Calculated properties

Crystal	System	Method	Remark	Result
the reaction SiH4* + Cl* → SiH3* + HCl* on Rh(111) precovered with 6.0 Cl per nm²	1.01 nm² cell	harmonic transition-state theory on r2SCAN+rVV10//rev-vdW-DF2	the same calculation in rev-vdW-DF2 missed its lab check on clean surfaces' barriers; a pose with a barely broken bond is lower; an adsorbed state may be short-lived; it may split as it lands; the slab's lower magnetic state isn't used	log10 of the forward rate constant in s⁻¹ (200 °C, per site at unit coverages) 5.8; log10 of the forward rate constant in s⁻¹ (300 °C, per site at unit coverages) 7.2; log10 of the forward rate constant in s⁻¹ (400 °C, per site at unit coverages) 8.1
reaction Ni(CH3NC(CH3)NCH2)* → Ni* + CH3NC(CH3)NCH2* on Ni-terminated δ-Ni2Si(100) (axes b < a < c)	-	harmonic transition-state theory on rev-vdW-DF2	this method missed its lab check on barriers	log10 of the forward rate constant in s⁻¹ (200 °C) 9.4; log10 of the forward rate constant in s⁻¹ (300 °C) 10.0; log10 of the forward rate constant in s⁻¹ (400 °C) 10.5; log10 of the backward rate constant in s⁻¹ (300 °C, per site at unit coverages) 9.7